r2SCAN gives Hf monovacancy in a-Hf41Si11N48 (mean value over the sites sampled) (remark: not checked against measurements; a learned potential made the glass; sites were chosen for an easy hop of the host's atom) a barrier for a nearby hafnium atom to jump into the vacant site of 1.80 eV.